Computed values

Compound; Symmetry; System; Functional; Remark; Result
β-Si3N4; P63/m; interstitial Ir, charge -2, spin 1/2, about C3h symmetry, nucleus: Ir with 3 Si at 2.45 Å and 3 N at 2.57 Å, part of the defect and with the most spin; PBEsol on HSE06 geometries; "transition-metal guests' couplings missed their lab check; this charge is never the stable one; the orbital term is left out, and may be large; the isotropic part lacks core polarization"; anisotropic ¹⁹³Ir hyperfine constant b (A∥ = a + 2b) -1.15 MHz
gallium mononitride (GaN); -; nitrogen vacancy defect complexed with a germanium atom occupying a gallium lattice site, net spin moment: 1 μB for charge +1, 0 μB for charge 0; DD-r2SCAN; -; "ΔQ (+1/0) 2.11 amu^½ Å; ΔR_max between charge states +1 and 0 0.12 Å"
acetylacetone (enol) adsorbed on bare Si(111), with adatoms and rest atoms (2×2); -; coverage 0.65 per nm², reacted: split into C5H7O2 (on Si) and H (on Si), 1 O-H bond opened; rev-vdW-DF2//r2SCAN+rVV10; "the same calculation in r2SCAN+rVV10 missed its lab check; other products may be lower"; reactive adsorption energy from the gas (negative if exothermic) -2.33 eV
α-quartz silicon(IV) oxide; P3221, No. 154; zirconium atom occupying a silicon lattice site complexed with an arsenic atom occupying a silicon lattice site, net spin moment: 1 μB for charge 0, 0 μB for charge -1; HSE06 + one-dimensional multiphonon theory; "one charge is never the lowest (negative U); such values missed their lab check badly, and real capture can be far faster"; "direct nonradiative multiphonon electron capture cross section at room temperature, initial charge state 0 8e-20 cm²; direct nonradiative multiphonon electron capture cross section at T = 150 K, initial charge state 0 7.1e-21 cm²; direct nonradiative multiphonon electron capture cross section at T = 450 K, initial charge state 0 5.8e-19 cm²; electron trapping coefficient at room temperature via direct multiphonon emission, trap charge state 0 prior to capture 1.3e-12 cm³/s; apparent activation energy for thermally activated electron capture, from σn(T) near 300 K, capture at charge 0 0.12 eV"
rhombohedral lanthanum aluminium oxide; -; lead atom occupying an aluminum lattice site; DD-RSH-CAM; this method missed its lab check; "q_max (stable charge states) 1 e; lowest stable defect charge state -1 e"
amorphous oxide of In and Ga in the atomic ratio 1:1; -; "O atom (neighbours Ga at 1.85 Å (which has 4 O), In at 2.10 Å (5 O), In at 2.18 Å (6 O); 3.98 Å from the defect) at an O vacancy (charge +2; the missing O was bonded to 3 Ga; nearest metals Ga at 2.0 Å, Ga at 2.2 Å, Ga at 2.3 Å, Ga at 3.2 Å and In at 3.5 Å), broadening of 1 eV, energy axis shifted so the ZnO peak matches experiment"; LAK with a full core hole on r2SCAN geometries; "not checked against measurements; a learned potential made the glass"; "oxygen K-edge photoabsorption cross section at peak 1 of 3 0.95 Mb; O K-edge absorption cross section at the 2nd of 3 peaks 0.84 Mb; O K-edge NEXAFS cross section at the 3rd of 3 maxima 0.43 Mb"
amorphous oxide of Ga and Zn in the atomic ratio 1:5; -; Zn atom (bonded to 4 O at 1.90 to 2.05 Å), quenched, defect-free, sample ID 5; r2SCAN with semicore states; "such values missed their lab check; a learned potential made the glass"; ⁶⁷Zn NMR quadrupolar coupling parameter C_Q 25.3 MHz
Ge(100)-(2×1) surface made up of H–Ge–Ge–OH dimers with all OH groups on one side of the row; -; band of the O-H stretch of weakly hydrogen-bonded OH bonded to Ge (one mode per cell) at the reacting site after the step O-H* + HfCl4 → O-HfCl3* + HCl, in-plane cell area of 1.3 nm²; r2SCAN+rVV10; "the product may have lower forms; rough for a hydrogen-bonded group"; Morse estimate of the anharmonic vibrational wave number 3510 1/cm
free-standing (001) slab of polar orthorhombic (Pca21) ZrO2 with 6 cation layers; -; polar c axis, 1 × 2 in-plane cell, 2 OH⁻/H⁺ pairs (OH⁻ added to the positive face, H⁺ to the negative face), Hf_Zr doping at 1 per 53 Å² cell, dopants in the middle layers; r2SCAN on r2SCAN+rVV10 geometries; "not checked against measurements; sensitive to the arrangement of H; its sign can depend on which middle layer the dopants took"; dopant-induced shift in the vacuum-level step ΔE_vac (P+ surface minus P− surface) 0.02 eV
reaction CoCp(CO)2* → CoCp(CO)* + CO* on Si-terminated CoSi2(111) precovered with 5.4 CH3 per nm²; -; in-plane cell area 1.49 nm²; rev-vdW-DF2; the surface itself rearranges; "Co–C distance in the transition state, breaking bond 2.76 Å; transition-state imaginary-mode wavenumber with immobile slab atoms, sign dropped 42 1/cm; q_Bader(ads) at the TS -1.43 e; ZPE difference between transition state and initial state 0.00 eV"
hydroxylated monoclinic HfO2(-111), with 2.3 terminal OH and 2.3 bridging OH per nm²; -; "Si atom (in C4H11O3Si; bonded to 3 O, and to 2 O of the surface) of the adsorbed product of the step O-Si(OEt)3* + H2O → O-Si(OH)(OEt)2* + EtOH (earlier: Si(OEt)4 binds at O-H and loses OEt as EtOH), coverage 0.76 per nm²"; PBEsol ΔSCF on r2SCAN+rVV10 geometries; "not checked against measurements; the product may have lower forms"; core-level Si 2p3/2 binding-energy shift (relative to Si bonded to 4 O in gaseous Si(OEt)4) -0.32 eV
hydroxyl-covered monoclinic ZrO2(001) bearing 7.5 μ-OH per nm²; -; etch step *Zr + *OH + HF(g) + NH3(g) → *Zr-F + H2O(g) + NH3(g) (HF turning OH into H2O, with NH3 as the proton's relay), simulation cell of 1.07 nm²; r2SCAN+rVV10; -; newly formed Zr–F bond distance in the product state 2.36 Å